DFT results

methylated a-SiO2 (SiOCH model) with 2.8 Si-CH3 and 1.4 OH per nm², bis(1-dimethylamino-2-propoxo)nickel adsorbed on a full inhibitor layer of (dimethylamino)trimethylsilane (bound by SiMe3(NMe2) + H* → SiC3H9* + C2H7N; 0.7 per nm²), 1.45 nm² supercell | transition-state theory on rev-vdW-DF2//r2SCAN+rVV10 (remark: not checked against measurements; one patch of a glass that a learned potential made; the slab may have a lower form; with estimated vibrations) | Arrhenius E_des for intact molecular desorption at 250 °C 0.68 eV | log10 of the molecular desorption rate constant in s⁻¹ at 150 °C 10.9 | log10 of the molecular desorption rate constant in s⁻¹ at 250 °C 12.5